DFT results

Cl substituting for Si at the (011) twin boundary in C54 TiSi2, 0.88 solute atoms nm⁻², cell setting with a shortest and c longest; PBEsol + Landauer transport (remark: the same calculation in r2SCAN missed its lab check on pure metals' clean boundaries); specific resistance added to the clean boundary's: 0.165 fΩ m²; specific resistance: 0.944 fΩ m²; mean electron reflection probability: 36.6 %; Landauer conductance per area: 0.3877 ×10¹⁵ S/m²
water attack facilitated by H3PO4(aq) on the SiN_x model cluster Si(NH2)F2-NH2 with rupture of the Si–N bond, extra explicit waters: 3, etchant: 1 M, mechanism: associative; ωB97M-V/SMD//B3LYP-D4 (remark: this method missed its lab check); Gibbs energy of the third intermediate relative to the separated reactants (adduct, 25 °C): -79.2 kJ/mol; Gibbs energy of the fourth intermediate relative to the separated reactants (adduct, 25 °C): -92.0 kJ/mol; Gibbs energy of the fifth transition state relative to the separated reactants (Si-O breaks, 25 °C): -35.8 kJ/mol; Gibbs energy of the fifth intermediate relative to the separated reactants (adduct, 25 °C): -52.1 kJ/mol; Gibbs energy of the sixth transition state relative to the separated reactants (Si-O forms and H transfer, 25 °C): -34.1 kJ/mol; Gibbs energy of the sixth intermediate relative to the separated reactants (adduct, 25 °C): -83.3 kJ/mol
MoO(CH3)Cl(a) → MoOCl(a) + CH3(a) on the molybdenum (110) surface; r2SCAN+rVV10//rev-vdW-DF2 (remark: the same calculation in rev-vdW-DF2 missed its lab check; an earlier saddle may be higher); activation barrier from the adsorbed reactant: 0.14 eV
low-density a-InGaZnO4 (ρ = 5.24 g/cm³), Zn atom (bonded to 4 O; 2.74 Å from the defect) at interstitial H (charge +1; as a hydroxyl; nearest metals In at 2.6 Å, Zn at 2.7 Å, Zn at 2.7 Å, Zn at 2.7 Å and Ga at 3.3 Å); r2SCAN meta-GGA (remark: not checked against measurements; a learned potential made the glass; without the cell's charged background, about 0.2 eV higher per unit of positive charge; with the core hole its sign may differ); initial-state Zn 1s binding-energy shift (relative to its element's mean in the defect-free film): -0.02 eV; initial-state Zn 1s binding-energy shift (relative to the same atom without the defect): 0.21 eV
gas-phase oxidative addition NbCp(CO)3 + Si2H6 → Nb(SiH3)2Cp(CO)3; ωB97X-D3(BJ); reaction entropy at 298 K and 1 bar: -191.2 J/(mol K); zero-point contribution to the reaction enthalpy: 12.6 kJ/mol
SiH4/β-Si3N4(0001) (clean surface), coverage 0.67 per nm², reacted: split into SiH3 (on N and Si) and H (on Si), 1 Si-H bond opened; ωB97M-V//r2SCAN+rVV10 (remark: not checked against measurements; the surface is metastable, as it has a lower form; other products may be lower); reactive adsorption energy from the gas (negative if exothermic): -3.95 eV
the reaction CH2CH* → CH2C* + H* on Al-terminated γ-TiAl(110); harmonic transition-state theory on RPBE//rev-vdW-DF2; log10 of the forward rate constant in s⁻¹ (200 °C): 10.6; log10 of the forward rate constant in s⁻¹ (300 °C): 11.1; log10 of the forward rate constant in s⁻¹ (400 °C): 11.4; log10 of the backward rate constant in s⁻¹ (300 °C, per site at unit coverages): 6.6
clean W(110) surface, (cyclopentadienyl)tris(dimethylamido)hafnium adsorbed on a full inhibitor layer of trimethylamine (bound by NMe3 → C3H8N* + ½ H2; 3.4 per nm²), 1.48 nm² slab cell, gas phase at 10 Pa; transition-state theory on rev-vdW-DF2//r2SCAN+rVV10 (remark: not checked against measurements; with estimated vibrations); log10 of the equilibrium fractional coverage by the intact molecule, ignoring reactions (250 °C): -10.1